First-principles data

formula; symmetry; case; method; remark; result; expt.
Au2S; Pn-3m; at 1 GPa; HSE; -; calculated direct band gap 2.941 eV; -
Hg3S3TeZn; Pm; -; r2SCAN+rVV10; doubtful: the gap is so narrow that the bands may be crossed or inverted; calculated direct band gap 0.035 eV; -
AlIn3S6; Cm; at 4 GPa; HSE06+D3; -; calculated direct band gap 1.735 eV; -
MgIn4As4Se; R3m; -; evGW0@r2SCAN; -; calculated direct band gap 0.632 eV; -
CaLaO6SrTa; Cm; -; HSE; -; calculated direct band gap 5.394 eV; -
AlPd2SbZr2; I-42d; -; HSE; -; calculated direct band gap 0.829 eV; -
Mg3O4Zn; Pmmm; at 16 GPa; HSE; -; calculated direct band gap 6.059 eV; -
HgMgSe3Zn; P3m1; -; r2SCANh; -; calculated direct band gap 1.274 eV; -
Y2AsPSe8; C2; -; PBE0; -; calculated direct band gap 2.239 eV; -
2H-AsGa; -; -1.5% biaxial strain in the (11-20) plane, other dimensions held; MS2; -; calculated direct band gap 0.960 eV; unstrained AsGa (sphalerite, F-43m): band gap 1.43 eV (at Γ)
stannite Cu2GeTe4Zn; -; -1.5% uniaxial strain along [110]; HSE; -; "calculated direct band gap 0.547 eV; strain energy E_s 1.453 meV per atom; uniaxial stress (tension positive) -1.090 GPa"; -
As2S6Ti; R3; -; rVV10; -; calculated direct band gap 1.286 eV; -
CdI2-type S2Si; P-3m1; at 1.5 GPa; DD-RSH-CAM; -; calculated direct band gap 3.030 eV; -
AsLi2Na; Fm-3m; on the lattice of NaLi2Sb; HSE12; -; calculated direct band gap 1.584 eV; -
SrMg2O3; Immm; -; evGW0@PBEsol; -; calculated direct band gap 5.523 eV; -
anatase (O2Ti); -; +0.8% uniaxial strain along [001]; r²SCAN; -; calculated direct band gap 2.880 eV; unstrained O2Ti (anatase, I41/amd): smallest direct gap 3.5 eV
CsGaH4; F-43m; -; SCAN0; -; calculated direct band gap 6.736 eV; -
Cl6KMgSb; P312; -; B3PW91; -; calculated direct band gap 4.773 eV; -
AlGaO8Sb2; P2; +1% biaxial strain in the (001) plane, other dimensions held; r2SCAN+rVV10; -; calculated direct band gap 2.521 eV; -
GaIrTiZn; F-43m; -; r²SCAN; -; calculated direct band gap 0.743 eV; -
BiKO6Ti2; P4mm; -; HSE; doubtful: it relaxed to a cell whose proportions differ from the given one's by over 8%; calculated direct band gap 4.293 eV; K0.5Bi0.5TiO3 (alloy, P4mm): optical gap 3.01 eV (ceramic, direct, (αhν)^2 plot, UV-visible Tauc plot)
AgBaSb; P-6m2; -; HSE; -; calculated direct band gap 1.380 eV; -
Al2Se2Te; I41md; -4.5% uniaxial strain along [100]; r²SCAN; -; calculated direct band gap 2.814 eV; -
GeNa2SnTe4; Fmm2; -; TPSSh; -; calculated direct band gap 0.898 eV; -
MgCdZn2O4; R3m; -; HSE; -; calculated direct band gap 1.846 eV; -
BGaNP; P3m1; -3.6% biaxial strain in the (0001) plane; GGA-PBEsol; -; calculated direct band gap 0.407 eV; -
Cd3SnTe4; I-42m; -; r2SCAN+SOC; -; calculated direct band gap 1.595 eV; -
Na2PbCdCl6; R3; +0.5% uniaxial strain along [1-100]; HSE12; -; calculated direct band gap 5.148 eV; -
Br6CaLaNa; P3; -2.25% biaxial strain in the (11-20) plane, other dimensions held; HSE; -; calculated direct band gap 4.929 eV; -
Na4H2O2BrCl; Pm; -1% uniaxial strain along [010]; HSE; -; "calculated direct band gap 4.828 eV; strain energy E_s 0.299 meV per atom; uniaxial stress (tension positive) -0.604 GPa"; -
Cl4CsK3; Cmmm; +3% biaxial strain in the (010) plane; HSE; -; "calculated direct band gap 6.049 eV; strain energy E_s 6.628 meV per atom; average in-plane stress (tensile positive) 0.925 GPa"; -
CaHf2N4Sr; P4mm; +1.6% biaxial strain in the (001) plane; LC-ωPBE; -; calculated direct band gap 7.598 eV; -